Computed values

product complex for the gas-phase ligand-exchange reaction In(CH3)3 + SiF4 → In(CH3)2F + SiF3CH3, in the singlet electronic state; ωB97M-V//ωB97X-D3(BJ) (remark: not checked against measurements); enthalpy at 298 K relative to the separated reactants -44.7 kJ/mol
reactant complex of the gas-phase reaction Mo(MeCp)(CO)2(NO) + SiH(OSiH3)3 → MoH(CO)2(NO) + Si(OSiH3)3(cyclo[C(CH3)CHCHCHCH]), singlet; second reactant: a molecular model of a hydride; surface modeled: silica; PBE0-D3(BJ)//ωB97X-D3(BJ) (remark: not checked against measurements); enthalpy at 298 K relative to the separated reactants -23.9 kJ/mol
product complex for the gas-phase ligand-exchange reaction GaH(CH3)2 + AlH3 → GaH2(CH3) + AlH2(CH3), in the singlet electronic state; ωB97M-V//ωB97X-D3(BJ) (remark: not checked against measurements); enthalpy at 298 K relative to the separated reactants -133.1 kJ/mol
precursor complex in the gas-phase ligand metathesis of Ta(CH3)3Cl2 with GeH4 giving TaH(CH3)3Cl and GeH3Cl, in the singlet electronic state; PBE0-D3(BJ)//ωB97X-D3(BJ) (remark: not checked against measurements); enthalpy at 298 K relative to the separated reactants -5.7 kJ/mol
reactant complex of the gas-phase abstraction Ru(C2H5)Cp(CO)2 + Cl → Ru(CH3CH)Cp(CO)2 + HCl, calculated as a doublet; ωB97M-V//ωB97X-D3(BJ) (remark: not checked against measurements); enthalpy at 298 K relative to the separated reactants -83.8 kJ/mol
prereaction complex for gas-phase formation of Ru(NH2)3F2 and HF from Ru(NH2)2F3 and NH3 by protonolysis, calculated as a doublet; ωB97M-V//ωB97X-D3(BJ) (remark: not checked against measurements); enthalpy at 298 K relative to the separated reactants -54.6 kJ/mol
product complex of the gas-phase protolysis RhCp(CO)2 + HBr → RhBr(CO)2 + CpH, in the singlet electronic state; ωB97M-V//ωB97X-D3(BJ) (remark: not checked against measurements); enthalpy at 298 K relative to the separated reactants -38.5 kJ/mol
intermediate of the gas-phase protolysis Ti(CH3)2Cp2 + HI → Ti(CH3)2CpI + CpH, singlet electronic state, Ti still bonded to C and H newly bonded to C, no other reacting bonds present; PBE0-D3(BJ)//ωB97X-D3(BJ) (remark: not checked against measurements); enthalpy at 298 K relative to the separated reactants 87.9 kJ/mol